First-principles data

Calculations on an O atom (bonded to 2 In and 1 Ga; 3.74 Å from the defect) at an O vacancy holding one H (charge +1; as H on metal; the missing O was bonded to 1 In and 3 Zn; nearest metals Zn at 1.9 Å, Zn at 2.3 Å, In at 2.6 Å, Zn at 2.9 Å and Ga at 3.2 Å) in a-InGaZnO4 model prepared by cooling at 270 K/ps with HSE06 on r2SCAN geometries (remark: such values missed their lab check; a learned potential made the glass; includes a lasting rearrangement of the glass) yield a ¹⁷O quadrupole coupling C_Q (eQV_zz/h) of 4.56 MHz.
With HSE06, we obtain for V_O + 2 H near the a-Al2O3/a-SiO2 interface (z = 1.2 Å into amorphous Al2O3, with z = 0 at interface 1) (remark: one site in one model; a metastable level; the defect moves or rebonds away from this site; this method missed its lab check) a thermodynamic transition level ε(+2/+1) relative to the valence band maximum of amorphous Al2O3 of 4.87 eV.
Calculations on the gas-phase dissociative ionization e⁻ + Hf(MeCp)Me(OMe) → Hf(MeCp)(OMe) + CH3⁺ + 2 e⁻ with PBE0-D3(BJ)//ωB97X-D3(BJ) (remark: not checked against measurements) yield a 0 K thermochemical threshold energy of 13.10 eV.
With rev-vdW-DF2, we obtain for the reaction SiCl2OCH(CH3)2* → CH3CH(CH3)O* + SiCl2* on Si-terminated C54-TiSi2(111) (remark: not checked against measurements) an energy change of the surface reaction, each species adsorbed on its own of 0.43 eV.
Calculations on gaseous norbornadiene (name: bicyclo[2.2.1]hepta-2,5-diene) with binary-encounter-Bethe (BEB) theory on Hartree-Fock orbitals with an ωB97M-V threshold yield a peak value of the total electron ionisation cross-section Q_ion of 15.7 Å².
Calculations on gaseous HC3N (name: cyanoacetylene) with binary-encounter-Bethe (BEB) theory on Hartree-Fock orbitals with an ωB97M-V threshold (remark: not checked against measurements) yield a total ionisation cross section σ_ion for 100 eV electrons of 6.47 Å², a total ionisation cross section σ_ion for 200 eV electrons of 5.26 Å², a total ionisation cross section σ_ion for 500 eV electrons of 3.15 Å² and a total ionisation cross section σ_ion for 1000 eV electrons of 1.92 Å².
With HSE06, we obtain for interstitial H near the interface of amorphous HfO2 on amorphous InGaZn4O7 (1.6 Å into the amorphous InGaZn4O7 from interface 2, bonded to 1 O at charge +1, bonded to 1 Hf + 2 Zn at charge -1, Fermi level at the VBM of amorphous InGaZn4O7, against H2 molecules) (remark: one site in one model; its depth differs with its charge; not checked against measurements) a formation energy of the defect with charge q = -1 of 4.24 eV.
With HSE06, we obtain for molybdenum incorporated on the gallium sublattice (Mo_Ga) in cubic GaP a zero-phonon line for electron capture in charge state +1 of 1.37 eV, a lattice relaxation energy for electron capture by the +1 charge state of 0.11 eV, a PL peak position for radiative electron capture by the +1 charge state of 1.25 eV and a PL band width W(300 K) for electron capture by the +1 state of 0.18 eV.